Zn5Se2Te3 in R3m / Stillinger-Weber (force field) / second-order elastic constant C44: 22.98 GPa / polycrystalline Poisson's ratio ν (Hill average): 0.323 / longitudinal wave speed cL in a polycrystal: 4.406 km s⁻¹ / transverse elastic wave velocity in the polycrystal: 2.254 km s⁻¹ / Debye temperature ΘD from the average sound velocity: 253.5 K
GaIn3N3As in P3m1 / HSE12s / second-order elastic constant C44: 27.58 GPa / polycrystalline Poisson's ratio ν (Hill average): 0.340 / longitudinal wave speed cL in a polycrystal: 5.119 km s⁻¹ / transverse elastic wave velocity in the polycrystal: 2.519 km s⁻¹ / Debye temperature ΘD from the average sound velocity: 328.8 K
Fe2CoPt2Ni in No. 99 / MACE-MPA-0 (machine-learned potential) / second-order elastic constant C44: 122.7 GPa / polycrystalline Poisson's ratio ν (Hill average): 0.306 / longitudinal wave speed cL in a polycrystal: 5.141 km s⁻¹ / transverse elastic wave velocity in the polycrystal: 2.717 km s⁻¹ / Debye temperature ΘD from the average sound velocity: 382.7 K
CdZnSi2Sb4 in No. 82 / SevenNet-l3i5 (machine-learned potential) / second-order elastic constant C44: 18.65 GPa / highest phonon frequency at q = 0 for the cell used in the calculation: 301.9 cm-1 / polycrystalline Poisson's ratio ν (Hill average): 0.334 / longitudinal wave speed cL in a polycrystal: 3.438 km s⁻¹ / transverse elastic wave velocity in the polycrystal: 1.716 km s⁻¹ / Debye temperature ΘD from the average sound velocity: 185.3 K
Hg2CdZnTe4 in No. 82 / LDA / second-order elastic constant C44: 23.67 GPa / polycrystalline Poisson's ratio ν (Hill average): 0.341 / longitudinal wave speed cL in a polycrystal: 3.171 km s⁻¹ / transverse elastic wave velocity in the polycrystal: 1.556 km s⁻¹ / Debye temperature ΘD from the average sound velocity: 163.9 K
ZrTaRu in No. 107 / PET-OMat-S (machine-learned potential) / second-order elastic constant C44: 91.20 GPa / polycrystalline Poisson's ratio ν (Hill average): 0.305 / longitudinal wave speed cL in a polycrystal: 5.002 km s⁻¹ / transverse elastic wave velocity in the polycrystal: 2.651 km s⁻¹ / Debye temperature ΘD from the average sound velocity: 337.1 K
HfZrRh2As2 in No. 115 / PET-OMat-S (machine-learned potential) / second-order elastic constant C44: 65.39 GPa / polycrystalline Poisson's ratio ν (Hill average): 0.332 / longitudinal wave speed cL in a polycrystal: 4.786 km s⁻¹ / transverse elastic wave velocity in the polycrystal: 2.403 km s⁻¹ / Debye temperature ΘD from the average sound velocity: 301.5 K
Pb3Sn2S3Se2 in R3m / GGA-PBEsol / second-order elastic constant C44: 50.68 GPa / polycrystalline Poisson's ratio ν (Hill average): 0.264 / longitudinal wave speed cL in a polycrystal: 3.755 km s⁻¹ / transverse elastic wave velocity in the polycrystal: 2.126 km s⁻¹ / Debye temperature ΘD from the average sound velocity: 237.9 K
Zr4O2SbS in No. 187 / SevenNet-0 (machine-learned potential) / second-order elastic constant C44: 38.87 GPa / polycrystalline Poisson's ratio ν (Hill average): 0.370 / longitudinal wave speed cL in a polycrystal: 5.256 km s⁻¹ / transverse elastic wave velocity in the polycrystal: 2.390 km s⁻¹ / Debye temperature ΘD from the average sound velocity: 319.5 K
Ti4AgAl5 in P4/mmm / PET-OMat-S (machine-learned potential) / second-order elastic constant C44: 85.74 GPa / polycrystalline Poisson's ratio ν (Hill average): 0.291 / longitudinal wave speed cL in a polycrystal: 6.323 km s⁻¹ / transverse elastic wave velocity in the polycrystal: 3.432 km s⁻¹ / Debye temperature ΘD from the average sound velocity: 449.7 K
CsCd4Bi3 in No. 123 / PET-MAD-S 1.6 (machine-learned potential) / second-order elastic constant C44: 10.02 GPa / polycrystalline Poisson's ratio ν (Hill average): 0.294 / longitudinal wave speed cL in a polycrystal: 2.178 km s⁻¹ / transverse elastic wave velocity in the polycrystal: 1.175 km s⁻¹ / Debye temperature ΘD from the average sound velocity: 120.5 K
Be2Cd2HgTe5 in No. 160 / PET-OMat-S+D3(BJ) (machine-learned potential) / second-order elastic constant C44: 12.52 GPa / polycrystalline Poisson's ratio ν (Hill average): 0.344 / longitudinal wave speed cL in a polycrystal: 3.275 km s⁻¹ / transverse elastic wave velocity in the polycrystal: 1.599 km s⁻¹ / Debye temperature ΘD from the average sound velocity: 173.4 K
Sc2In2Al3N7 in R3m / PET-OMat-S (machine-learned potential) / second-order elastic constant C44: 111.1 GPa / polycrystalline Poisson's ratio ν (Hill average): 0.239 / longitudinal wave speed cL in a polycrystal: 8.075 km s⁻¹ / transverse elastic wave velocity in the polycrystal: 4.729 km s⁻¹ / Debye temperature ΘD from the average sound velocity: 710.2 K
LuSeCl in F-43m / vdW-DF-C09 / second-order elastic constant C44: 5.19 GPa / polycrystalline Poisson's ratio ν (Hill average): 0.378
TaRu2Ag in No. 119 / MACE-MPA-0 (machine-learned potential) / second-order elastic constant C44: 91.94 GPa / polycrystalline Poisson's ratio ν (Hill average): 0.361
LaRuCoAs2 in I-4m2 / MACE-MPA-0 (machine-learned potential) / second-order elastic constant C44: 31.28 GPa / polycrystalline Poisson's ratio ν (Hill average): 0.332 / longitudinal wave speed cL in a polycrystal: 4.141 km s⁻¹ / transverse elastic wave velocity in the polycrystal: 2.076 km s⁻¹ / Debye temperature ΘD from the average sound velocity: 261.6 K
NaCdPSe4 in I-4 / MACE-MPA-0 (machine-learned potential) (remark: doubtful: it relaxed to a cell whose proportions differ from the given one's by over 8%) / second-order elastic constant C44: 4.05 GPa / polycrystalline Poisson's ratio ν (Hill average): 0.409 / longitudinal wave speed cL in a polycrystal: 2.497 km s⁻¹ / transverse elastic wave velocity in the polycrystal: 0.980 km s⁻¹ / Debye temperature ΘD from the average sound velocity: 104.6 K
LiCd2GaTe4 in No. 121 / SevenNet-0 (machine-learned potential) / second-order elastic constant C44: 14.32 GPa / polycrystalline Poisson's ratio ν (Hill average): 0.336 / longitudinal wave speed cL in a polycrystal: 2.874 km s⁻¹ / transverse elastic wave velocity in the polycrystal: 1.428 km s⁻¹ / Debye temperature ΘD from the average sound velocity: 147.9 K
Sc2CdSi2 in No. 127 / PET-OMAD-S (machine-learned potential) / second-order elastic constant C44: 80.40 GPa / polycrystalline Poisson's ratio ν (Hill average): 0.256 / longitudinal wave speed cL in a polycrystal: 5.866 km s⁻¹ / transverse elastic wave velocity in the polycrystal: 3.361 km s⁻¹ / Debye temperature ΘD from the average sound velocity: 424.4 K
Sc2GaAlN4 in P3m1 / SevenNet-l3i5 (machine-learned potential) / second-order elastic constant C44: 48.57 GPa / polycrystalline Poisson's ratio ν (Hill average): 0.335 / longitudinal wave speed cL in a polycrystal: 7.806 km s⁻¹ / transverse elastic wave velocity in the polycrystal: 3.888 km s⁻¹ / Debye temperature ΘD from the average sound velocity: 554.1 K
RbKCd2Sb2 in No. 164 / GGA-PBEsol / second-order elastic constant C44: 10.64 GPa / polycrystalline Poisson's ratio ν (Hill average): 0.229 / longitudinal wave speed cL in a polycrystal: 3.086 km s⁻¹ / transverse elastic wave velocity in the polycrystal: 1.831 km s⁻¹ / Debye temperature ΘD from the average sound velocity: 184.6 K
Sr2LaTaO6 in R-3 / MACE-MPA-0 (machine-learned potential) / second-order elastic constant C44: 44.60 GPa / polycrystalline Poisson's ratio ν (Hill average): 0.309 / longitudinal wave speed cL in a polycrystal: 5.462 km s⁻¹ / transverse elastic wave velocity in the polycrystal: 2.871 km s⁻¹ / Debye temperature ΘD from the average sound velocity: 382.5 K
In4Al2N3Sb3 in No. 156 / MACE-MPA-0 (machine-learned potential) / second-order elastic constant C44: 11.32 GPa / polycrystalline Poisson's ratio ν (Hill average): 0.397 / longitudinal wave speed cL in a polycrystal: 3.538 km s⁻¹ / transverse elastic wave velocity in the polycrystal: 1.464 km s⁻¹ / Debye temperature ΘD from the average sound velocity: 173.7 K
Pd5In2Cu in No. 139 / SevenNet-0 (machine-learned potential) / second-order elastic constant C44: 51.10 GPa / polycrystalline Poisson's ratio ν (Hill average): 0.382 / longitudinal wave speed cL in a polycrystal: 4.178 km s⁻¹ / transverse elastic wave velocity in the polycrystal: 1.827 km s⁻¹ / Debye temperature ΘD from the average sound velocity: 242.7 K
KNaLiAs in No. 160 / GGA-PBEsol / second-order elastic constant C44: 6.44 GPa / polycrystalline Poisson's ratio ν (Hill average): 0.224 / longitudinal wave speed cL in a polycrystal: 3.820 km s⁻¹ / transverse elastic wave velocity in the polycrystal: 2.278 km s⁻¹ / Debye temperature ΘD from the average sound velocity: 248.4 K
Ba4ZnIn in No. 123 / PET-MAD-S 1.6 (machine-learned potential) / second-order elastic constant C44: 8.68 GPa / polycrystalline Poisson's ratio ν (Hill average): 0.235 / longitudinal wave speed cL in a polycrystal: 2.417 km s⁻¹ / transverse elastic wave velocity in the polycrystal: 1.423 km s⁻¹ / Debye temperature ΘD from the average sound velocity: 131.8 K
Sc2In2AlN5 in No. 166 / PET-OMat-S+D3(BJ) (machine-learned potential) / second-order elastic constant C44: 103.1 GPa / polycrystalline Poisson's ratio ν (Hill average): 0.255 / longitudinal wave speed cL in a polycrystal: 7.570 km s⁻¹ / transverse elastic wave velocity in the polycrystal: 4.342 km s⁻¹ / Debye temperature ΘD from the average sound velocity: 641.4 K
Cd2Si in Fm-3m / vdW-DF-C09 / second-order elastic constant C44: 18.63 GPa / polycrystalline Poisson's ratio ν (Hill average): 0.375 / longitudinal wave speed cL in a polycrystal: 3.751 km s⁻¹ / transverse elastic wave velocity in the polycrystal: 1.679 km s⁻¹ / Debye temperature ΘD from the average sound velocity: 201.8 K
MgLaAgP2 in No. 156 / PET-OMAD-S (machine-learned potential) / second-order elastic constant C44: 36.43 GPa / polycrystalline Poisson's ratio ν (Hill average): 0.288 / longitudinal wave speed cL in a polycrystal: 4.909 km s⁻¹ / transverse elastic wave velocity in the polycrystal: 2.678 km s⁻¹ / Debye temperature ΘD from the average sound velocity: 320.9 K
CdGaSbS in No. 160 / PET-OMAD-S (machine-learned potential) / second-order elastic constant C44: 17.50 GPa / polycrystalline Poisson's ratio ν (Hill average): 0.317 / longitudinal wave speed cL in a polycrystal: 3.914 km s⁻¹ / transverse elastic wave velocity in the polycrystal: 2.026 km s⁻¹ / Debye temperature ΘD from the average sound velocity: 226.3 K
MgCdZnSe3 in R3m / SevenNet-l3i5+D3(BJ) (machine-learned potential) / second-order elastic constant C44: 11.30 GPa / polycrystalline Poisson's ratio ν (Hill average): 0.375 / longitudinal wave speed cL in a polycrystal: 3.846 km s⁻¹ / transverse elastic wave velocity in the polycrystal: 1.718 km s⁻¹ / Debye temperature ΘD from the average sound velocity: 195.3 K
Pd7Tl in No. 139 / PET-OMAD-S (machine-learned potential) / second-order elastic constant C44: 68.28 GPa / polycrystalline Poisson's ratio ν (Hill average): 0.387 / longitudinal wave speed cL in a polycrystal: 4.187 km s⁻¹ / transverse elastic wave velocity in the polycrystal: 1.800 km s⁻¹ / Debye temperature ΘD from the average sound velocity: 244.0 K